Computed values

Task: estimate the DFT-r2SCAN result for monoclinic CuAgZr₄ (C2/m, No. 12) (+2.25% biaxial strain in the (010) plane, other dimensions held).
Answer: average distance from each atom to its closest neighbor 2.961 angstrom, smallest first-neighbour distance of copper 2.938 angstrom and longest Cu bond length in the first coordination shell 3.337 angstrom

Q: What does DFT-PBE give for a free-standing 2D crystal of Bi₂MnTe₄ (+1% biaxial strain in its plane)?
A: The average distance from each atom to its closest neighbor is 3.013 angstrom, the thickness d from the bottommost to the topmost atom is 10.79 angstrom, the smallest first-neighbour distance of manganese is 2.948 angstrom and the longest Mn bond length in the first coordination shell is 2.948 angstrom.

Task: estimate the rev-vdW-DF2 result for trigonal GaGe₂BiSe₅ (P3m1, No. 156) (on the lattice of ScGe2BiSe5).
Answer: average distance from each atom to its closest neighbor 2.689 angstrom and mean distance d_avg of the 6 nearest atoms from the Ga site 2.705 angstrom

Q: What does DFT-PBEsol give for trigonal NbTiBa₂S₆ (P-3m1, No. 164) (-2.4% uniaxial strain along [1-100], other dimensions held)?
A: The average distance from each atom to its closest neighbor is 2.602 angstrom, the smallest first-neighbour distance of barium is 3.306 angstrom and the longest Ba bond length in the first coordination shell is 3.420 angstrom.

Q: What does DFT-PBEsol give for tetragonal FeCaF₄ (I4/mcm, No. 140) (+2.4% biaxial strain in the (001) plane, other dimensions held)?
A: The average distance from each atom to its closest neighbor is 2.038 angstrom, the smallest first-neighbour distance of iron is 1.970 angstrom and the longest Fe bond length in the first coordination shell is 1.970 angstrom.

Task: estimate the r2SCAN+D3(BJ) result for monoclinic W₂SSe₃ (C2/m, No. 12) (+3% biaxial strain in the (100) plane, other dimensions held).
Answer: average distance from each atom to its closest neighbor 2.488 angstrom, smallest first-neighbour distance of selenium 2.546 angstrom and longest Se bond length in the first coordination shell 2.564 angstrom

Task: estimate the DFT-PBEsol result for TaNbN2 (P-6) (-2.4% biaxial strain in the (0001) plane, other dimensions held).
Answer: average distance from each atom to its closest neighbor 2.043 angstrom, smallest first-neighbour distance of tantalum 2.002 angstrom and longest Ta bond length in the first coordination shell 2.120 angstrom

Task: estimate the DFT-PBEsol result for a free-standing 2D crystal of HfVS₂Se₂.
Answer: average distance from each atom to its closest neighbor 2.441 angstrom, thickness d from the bottommost to the topmost atom 3.091 angstrom, lattice parameter a 3.452 angstrom, unit-cell parameter b 5.990 angstrom and mean distance d_avg of the 6 nearest atoms from the Hf site 2.561 angstrom

Task: estimate the DFT-PBE result for cubic HfS₂ (hafnium(IV) sulfide) (Fd-3m, No. 227) (+2% biaxial strain in the (111) plane, other dimensions held).
Answer: average distance from each atom to its closest neighbor 2.565 angstrom, smallest first-neighbour distance of sulfur 2.562 angstrom and longest S bond length in the first coordination shell 2.575 angstrom

Task: estimate the DFT-PBE result for cubic AlRu₂W (Fm-3m, No. 225) (on the lattice of WFe2Al).
Answer: average distance from each atom to its closest neighbor 2.534 angstrom and mean distance d_avg of the 8 nearest atoms from the Ru site 2.534 angstrom

Q: What does DFT-PBEsol give for orthorhombic SiO₂ (silicon(IV) oxide) (Ima2, No. 46) (+1.6% biaxial strain in the (001) plane, other dimensions held)?
A: The average distance from each atom to its closest neighbor is 1.620 angstrom, the smallest first-neighbour distance of silicon is 1.617 angstrom and the longest Si bond length in the first coordination shell is 1.630 angstrom.

Q: What does DFT-r2SCAN give for orthorhombic Mo₅Ta₃ (Pmmm, No. 47) (+3% biaxial strain in the (010) plane, other dimensions held)?
A: The average distance from each atom to its closest neighbor is 2.791 angstrom, the smallest first-neighbour distance of tantalum is 2.790 angstrom and the longest Ta bond length in the first coordination shell is 3.304 angstrom.

Task: estimate the DFT-PBE result for rhombohedral Sn₂CdTlBa₄ (R-3m, No. 166) (on the lattice of Ba4HgCdSn2).
Answer: average distance from each atom to its closest neighbor 3.654 angstrom and mean distance d_avg of the 8 nearest atoms from the Tl site 3.693 angstrom

Task: estimate the DFT-PBEsol result for tetragonal InVO₄ (indium orthovanadate) (I4₁/a, No. 88) (+1.5% uniaxial strain along [110], other dimensions held).
Answer: average distance from each atom to its closest neighbor 1.820 angstrom, smallest first-neighbour distance of vanadium 1.733 angstrom and longest V bond length in the first coordination shell 1.740 angstrom

Q: What does DFT-PBE give for CoNi2Cu (P-6m2) (on the lattice of CoAg2Cu)?
A: The average distance from each atom to its closest neighbor is 2.627 angstrom and the mean distance d_avg of the 12 nearest atoms from the Ni site is 2.758 angstrom.

Task: estimate the DFT-r2SCAN result for cubic AlNaRb₂F₆ (Fm-3m, No. 225) (on the lattice of K2NaAlF6).
Answer: average distance from each atom to its closest neighbor 2.061 angstrom and mean distance d_avg of the 12 nearest atoms from the Rb site 2.860 angstrom

Q: What does PBE+D3(BJ) give for Hf5S2Se8 (P-3m1) (+3% biaxial strain in the (0001) plane, other dimensions held)?
A: The average distance from each atom to its closest neighbor is 2.657 angstrom, the smallest first-neighbour distance of sulfur is 2.568 angstrom and the longest S bond length in the first coordination shell is 2.568 angstrom.

Q: What does DFT-PBEsol give for rhombohedral AlGaO₃ (R32, No. 155) (+1.5% shear strain between [11-20] and [1-100])?
A: The average distance from each atom to its closest neighbor is 1.884 angstrom, the smallest first-neighbour distance of oxygen is 1.859 angstrom and the longest O bond length in the first coordination shell is 2.084 angstrom.

Q: What does DFT-PBEsol give for trigonal WCrN₂ (P-3m1, No. 164) (+2% uniaxial strain along [0001], other dimensions held) (remark: doubtful)?
A: The average distance from each atom to its closest neighbor is 2.080 angstrom, the smallest first-neighbour distance of tungsten is 2.171 angstrom and the longest W bond length in the first coordination shell is 2.171 angstrom.

Task: estimate the DFT-PBEsol result for hexagonal Tl₃InC₃ (P-6m2, No. 187) (remark: doubtful).
Answer: average distance from each atom to its closest neighbor 2.194 angstrom

Q: What does DFT-PBE give for orthorhombic SiGe₇ (Amm2, No. 38) (+3.6% shear strain between [100] and [010])?
A: The average distance from each atom to its closest neighbor is 2.459 angstrom, the smallest first-neighbour distance of germanium is 2.441 angstrom and the longest Ge bond length in the first coordination shell is 2.498 angstrom.

Q: What does DFT-PBE give for Hf5N5O2 (C2/m) (+1.6% biaxial strain in the (001) plane, other dimensions held)?
A: The average distance from each atom to its closest neighbor is 2.192 angstrom, the smallest first-neighbour distance of hafnium is 2.126 angstrom and the longest Hf bond length in the first coordination shell is 2.384 angstrom.

Task: estimate the DFT-PBEsol result for AsNbS4 (I-4) (on the lattice of SbNbS4).
Answer: average distance from each atom to its closest neighbor 2.308 angstrom and mean distance d_avg of the 4 nearest atoms from the As site 2.400 angstrom

Task: estimate the DFT-r2SCAN result for a free-standing 2D crystal of ZrS₂ (zirconium disulphide) (+4% uniaxial strain along a shortest lattice vector, other dimensions held).
Answer: average distance from each atom to its closest neighbor 2.564 angstrom, thickness d from the bottommost to the topmost atom 2.804 angstrom, smallest first-neighbour distance of zirconium 2.564 angstrom and longest Zr bond length in the first coordination shell 2.598 angstrom

Task: estimate the DFT-PBE result for orthorhombic Hf₃ZrN₄ (Cmmm, No. 65) (on the lattice of ZrTi3N4).
Answer: average distance from each atom to its closest neighbor 2.161 angstrom and mean distance d_avg of the 6 nearest atoms from the Hf site 2.166 angstrom

Q: What does DFT-PBEsol give for monoclinic In₂Al₃P₃Sb₂ (Cm, No. 8) (on the lattice of Al3In2As3Sb2)?
A: The average distance from each atom to its closest neighbor is 2.522 angstrom and the mean distance d_avg of the 4 nearest atoms from the P site is 2.548 angstrom.

Q: What does DFT-r2SCAN give for rhombohedral GaB₄N₅ (R3m, No. 160) (+2% biaxial strain in the (10-10) plane, other dimensions held)?
A: The average distance from each atom to its closest neighbor is 1.591 angstrom, the smallest first-neighbour distance of nitrogen is 1.531 angstrom and the longest N bond length in the first coordination shell is 1.669 angstrom.

Task: estimate the PBE+D3(BJ) result for orthorhombic GaB₅N₄As₂ (Amm2, No. 38) (on the lattice of GaB5N4P2).
Answer: average distance from each atom to its closest neighbor 1.549 angstrom and mean distance d_avg of the 3 nearest atoms from the As site 1.869 angstrom

Q: What does DFT-PBEsol give for siderite (FeCO3) (R-3c) (+1.6% biaxial strain in the (0001) plane, other dimensions held)?
A: The average distance from each atom to its closest neighbor is 1.465 angstrom, the smallest first-neighbour distance of iron is 2.141 angstrom and the longest Fe bond length in the first coordination shell is 2.141 angstrom.

Task: estimate the DFT-PBE result for antiperovskite Cr3GaN (Pm-3m) (-3.6% biaxial strain in the (001) plane, other dimensions held).
Answer: average distance from each atom to its closest neighbor 2.008 angstrom, smallest first-neighbour distance of gallium 2.605 angstrom and longest Ga bond length in the first coordination shell 2.654 angstrom

Task: estimate the DFT-PBEsol result for HfC (Fm-3m) (on the lattice of TiC).
Answer: average distance from each atom to its closest neighbor 2.149 angstrom and mean distance d_avg of the 6 nearest atoms from the Hf site 2.149 angstrom

Task: estimate the DFT-PBE result for trigonal ZrSiC₂ (P3m1, No. 156) (+3% uniaxial strain along [1-100], other dimensions held).
Answer: average distance from each atom to its closest neighbor 2.001 angstrom, smallest first-neighbour distance of silicon 1.865 angstrom and longest Si bond length in the first coordination shell 2.073 angstrom